Computed values

With HSE06 on r²SCAN geometries, we obtain for the nearest metal to an H on metal at an O vacancy holding one H (charge +1) in amorphous In-Ga-Zn oxide (In:Ga:Zn = 5:1:6) (remark: such values missed their lab check; a learned potential made the glass; some sites include a lasting rearrangement of the glass) a magnitude of the ⁶⁷Zn quadrupole coupling constant C_Q, averaged over 4 sites where the metal is Zn of 17.4 MHz, a minimum magnitude of the ⁶⁷Zn quadrupolar coupling constant C_Q over 4 sites where that atom is Zn of 13.0 MHz, a maximum magnitude of the ⁶⁷Zn quadrupolar coupling constant C_Q over 4 sites where that atom is Zn of 21.3 MHz and a standard deviation (1σ) of the magnitude of the ⁶⁷Zn quadrupolar coupling constant C_Q over 4 Zn sites of 3.4 MHz.

Calculations on the nearest metal to an H on metal at an O vacancy holding one H (charge +1) in amorphous indium-zinc oxide (1:2 In:Zn) with DFT-r2SCAN (remark: such values missed their lab check; a learned potential made the glass; some sites include a lasting rearrangement of the glass) yield a magnitude of the ⁶⁷Zn quadrupole coupling constant C_Q, averaged over 5 sites where the metal is Zn of 21.8 MHz, a minimum magnitude of the ⁶⁷Zn quadrupolar coupling constant C_Q over 5 sites where that atom is Zn of 17.8 MHz, a maximum magnitude of the ⁶⁷Zn quadrupolar coupling constant C_Q over 5 sites where that atom is Zn of 27.6 MHz and a standard deviation (1σ) of the magnitude of the ⁶⁷Zn quadrupolar coupling constant C_Q over 5 Zn sites of 4.5 MHz.

Calculations on the nearest metal to an H on metal at interstitial H (charge -1) in amorphous In-Ga-Zn-O (In:Ga:Zn = 1:2:1) with LAK on r²SCAN geometries (remark: such values missed their lab check; a learned potential made the glass; most sites include a lasting rearrangement of the glass; most sites probably have a lower form) yield a magnitude of the ⁶⁷Zn quadrupole coupling constant C_Q, averaged over 8 sites where the metal is Zn of 23.9 MHz, a minimum magnitude of the ⁶⁷Zn quadrupolar coupling constant C_Q over 8 sites where that atom is Zn of 13.1 MHz, a maximum magnitude of the ⁶⁷Zn quadrupolar coupling constant C_Q over 8 sites where that atom is Zn of 36.8 MHz, a standard deviation (1σ) of the magnitude of the ⁶⁷Zn quadrupolar coupling constant C_Q over 8 Zn sites of 7.7 MHz, a mean absolute ⁷¹Ga quadrupolar coupling constant C_Q over 5 sites where that atom is Ga of 20.7 MHz and a minimum absolute ⁷¹Ga quadrupolar coupling constant C_Q among 5 sites where that atom is Ga of 9.6 MHz.

Calculations on the nearest metal to an H on metal at an O vacancy holding one H (charge +1) in low-density non-crystalline InGaZnO$_{4}$ (mass density 5.24 g/cm³) with LAK on r²SCAN geometries (remark: such values missed their lab check; a learned potential made the glass; some sites aren't minima in HSE06; some sites include a lasting rearrangement of the glass) yield a magnitude of the ⁶⁷Zn quadrupole coupling constant C_Q, averaged over 7 sites where the metal is Zn of 19.5 MHz, a minimum magnitude of the ⁶⁷Zn quadrupolar coupling constant C_Q over 7 sites where that atom is Zn of 12.9 MHz, a maximum magnitude of the ⁶⁷Zn quadrupolar coupling constant C_Q over 7 sites where that atom is Zn of 31.0 MHz, a standard deviation (1σ) of the magnitude of the ⁶⁷Zn quadrupolar coupling constant C_Q over 7 Zn sites of 6.0 MHz, a mean absolute ⁷¹Ga quadrupolar coupling constant C_Q over 13 sites where that atom is Ga of 15.4 MHz and a minimum absolute ⁷¹Ga quadrupolar coupling constant C_Q among 13 sites where that atom is Ga of 4.9 MHz.

With HSE06 on r²SCAN geometries, we obtain for the nearest metal to an H on metal at an O vacancy holding two H (charge 0) in amorphous In-Ga-Zn oxide (In:Ga:Zn = 3:1:1) (remark: such values missed their lab check; a learned potential made the glass) a magnitude of the ⁶⁷Zn quadrupole coupling constant C_Q, averaged over 4 sites where the metal is Zn of 18.0 MHz, a minimum magnitude of the ⁶⁷Zn quadrupolar coupling constant C_Q over 4 sites where that atom is Zn of 14.9 MHz, a maximum magnitude of the ⁶⁷Zn quadrupolar coupling constant C_Q over 4 sites where that atom is Zn of 21.6 MHz and a standard deviation (1σ) of the magnitude of the ⁶⁷Zn quadrupolar coupling constant C_Q over 4 Zn sites of 3.1 MHz.

Calculations on a metal with a share of the trapped electrons at an O vacancy (charge 0) in amorphous indium-zinc oxide (1:3 In:Zn) with HSE06 on r²SCAN geometries (remark: such values missed their lab check; a learned potential made the glass; some sites may ionize in a larger cell; some sites aren't minima in HSE06; some sites include a lasting rearrangement of the glass) yield a magnitude of the ⁶⁷Zn quadrupole coupling constant C_Q, averaged over 8 sites where the metal is Zn of 18.6 MHz, a minimum magnitude of the ⁶⁷Zn quadrupolar coupling constant C_Q over 8 sites where that atom is Zn of 11.3 MHz, a maximum magnitude of the ⁶⁷Zn quadrupolar coupling constant C_Q over 8 sites where that atom is Zn of 40.0 MHz and a standard deviation (1σ) of the magnitude of the ⁶⁷Zn quadrupolar coupling constant C_Q over 8 Zn sites of 9.2 MHz.

Calculations on the metal atom (of those within 4 Å) whose 1s level changes most at interstitial H (charge +1) in amorphous In-Ga-Zn oxide (In:Ga:Zn = 5:1:3) with LAK on r²SCAN geometries (remark: such values missed their lab check; a learned potential made the glass; some sites aren't minima in HSE06; some sites include a lasting rearrangement of the glass) yield a magnitude of the ⁶⁷Zn quadrupole coupling constant C_Q, averaged over 6 sites where the metal is Zn of 26.3 MHz, a minimum magnitude of the ⁶⁷Zn quadrupolar coupling constant C_Q over 6 sites where that atom is Zn of 17.4 MHz, a maximum magnitude of the ⁶⁷Zn quadrupolar coupling constant C_Q over 6 sites where that atom is Zn of 47.0 MHz and a standard deviation (1σ) of the magnitude of the ⁶⁷Zn quadrupolar coupling constant C_Q over 6 Zn sites of 12.9 MHz.

With DFT-r2SCAN, we obtain for a metal with a share of the trapped electrons at an O vacancy (charge 0) in amorphous In-Ga-Zn-O (In:Ga:Zn = 2:1:1) (remark: such values missed their lab check; a learned potential made the glass; some sites may ionize in a larger cell) a magnitude of the ⁶⁷Zn quadrupole coupling constant C_Q, averaged over 5 sites where the metal is Zn of 23.7 MHz, a minimum magnitude of the ⁶⁷Zn quadrupolar coupling constant C_Q over 5 sites where that atom is Zn of 14.6 MHz, a maximum magnitude of the ⁶⁷Zn quadrupolar coupling constant C_Q over 5 sites where that atom is Zn of 44.8 MHz, a standard deviation (1σ) of the magnitude of the ⁶⁷Zn quadrupolar coupling constant C_Q over 5 Zn sites of 12.3 MHz, a mean absolute ⁷¹Ga quadrupolar coupling constant C_Q over 16 sites where that atom is Ga of 18.5 MHz and a minimum absolute ⁷¹Ga quadrupolar coupling constant C_Q among 16 sites where that atom is Ga of 11.7 MHz.

With DFT-r2SCAN, we obtain for a metal with a share of the trapped electrons at interstitial H (charge -1; with two electrons trapped on metals) in amorphous gallium-zinc oxide (1:1 Ga:Zn) (remark: such values missed their lab check; a learned potential made the glass; some sites may ionize in a larger cell; most sites include a lasting rearrangement of the glass; most sites are probably less stable than at charge +1) a magnitude of the ⁶⁷Zn quadrupole coupling constant C_Q, averaged over 10 sites where the metal is Zn of 21.5 MHz, a minimum magnitude of the ⁶⁷Zn quadrupolar coupling constant C_Q over 10 sites where that atom is Zn of 12.8 MHz, a maximum magnitude of the ⁶⁷Zn quadrupolar coupling constant C_Q over 10 sites where that atom is Zn of 40.0 MHz, a standard deviation (1σ) of the magnitude of the ⁶⁷Zn quadrupolar coupling constant C_Q over 10 Zn sites of 8.7 MHz, a mean absolute ⁷¹Ga quadrupolar coupling constant C_Q over 6 sites where that atom is Ga of 25.3 MHz and a minimum absolute ⁷¹Ga quadrupolar coupling constant C_Q among 6 sites where that atom is Ga of 19.4 MHz.

Calculations on a metal with a share of the trapped electrons at an O vacancy holding one H (charge -1; with two electrons trapped on metals) in amorphous In-Ga-Zn-O (In:Ga:Zn = 4:2:3) with DFT-r2SCAN (remark: such values missed their lab check; a learned potential made the glass; most sites may ionize in a larger cell; most sites are probably less stable than at charge +1) yield a magnitude of the ⁶⁷Zn quadrupole coupling constant C_Q, averaged over 4 sites where the metal is Zn of 17.2 MHz, a minimum magnitude of the ⁶⁷Zn quadrupolar coupling constant C_Q over 4 sites where that atom is Zn of 12.9 MHz, a maximum magnitude of the ⁶⁷Zn quadrupolar coupling constant C_Q over 4 sites where that atom is Zn of 26.4 MHz and a standard deviation (1σ) of the magnitude of the ⁶⁷Zn quadrupolar coupling constant C_Q over 4 Zn sites of 6.2 MHz.

With DFT-r2SCAN, we obtain for the metal atom (of those within 4 Å) whose 1s level changes most at interstitial H (charge +1) in amorphous In-Ga-Zn-O (In:Ga:Zn = 3:1:2) (remark: such values missed their lab check; a learned potential made the glass; some sites include a lasting rearrangement of the glass) a magnitude of the ⁶⁷Zn quadrupole coupling constant C_Q, averaged over 6 sites where the metal is Zn of 24.4 MHz, a minimum magnitude of the ⁶⁷Zn quadrupolar coupling constant C_Q over 6 sites where that atom is Zn of 19.9 MHz, a maximum magnitude of the ⁶⁷Zn quadrupolar coupling constant C_Q over 6 sites where that atom is Zn of 27.6 MHz and a standard deviation (1σ) of the magnitude of the ⁶⁷Zn quadrupolar coupling constant C_Q over 6 Zn sites of 3.5 MHz.

With HSE06 on r²SCAN geometries, we obtain for the metal atom (of those within 4 Å) whose 1s level changes most at interstitial H (charge +1) in amorphous In-Ga-Zn-O (In:Ga:Zn = 1:1:4) (remark: such values missed their lab check; a learned potential made the glass; some sites include a lasting rearrangement of the glass) a magnitude of the ⁶⁷Zn quadrupole coupling constant C_Q, averaged over 8 sites where the metal is Zn of 24.8 MHz, a minimum magnitude of the ⁶⁷Zn quadrupolar coupling constant C_Q over 8 sites where that atom is Zn of 7.3 MHz, a maximum magnitude of the ⁶⁷Zn quadrupolar coupling constant C_Q over 8 sites where that atom is Zn of 57.3 MHz and a standard deviation (1σ) of the magnitude of the ⁶⁷Zn quadrupolar coupling constant C_Q over 8 Zn sites of 15.2 MHz.